First-principles data

Within HSE, an O vacancy near the interface of orthorhombic Hf0.5Zr0.5O2(100) on amorphous SiO2 (site 5.7 Å inside orthorhombic Hf0.5Zr0.5O2, counted from interface 2, coordinated to 2 Hf and 1 Zr) (remark: one site in one model; a metastable level; the defect moves or rebonds away from this site; a nearby site is lower; a lower state of another sort isn't counted; this method missed its lab check) is found to have a (+2/+1) charge transition level above the VBM of orthorhombic Hf0.5Zr0.5O2 of 5.18 eV, a transition level below conduction band of orthorhombic Hf0.5Zr0.5O2 (+2/+1) of 0.39 eV, a thermodynamic charge-state transition energy (+2/+1) measured from the valence band top of amorphous SiO2 of 5.55 eV and a (+2/+1) charge transition level below the CBM of amorphous SiO2 of 1.93 eV.
Within HISS, an O vacancy near the interface of orthorhombic Hf0.5Zr0.5O2(100) on amorphous Al2O3 (0.0 Å from interface 1 in a-Al2O3, coordinated by 2 Al, 1 Hf and 1 Zr) (remark: one site in one model; one charge is only metastable; the glass itself may hold the carrier; the same calculation in HSE06 missed its lab check) is found to have a (-1/-2) charge transition level above the VBM of orthorhombic Hf0.5Zr0.5O2 of 6.57 eV.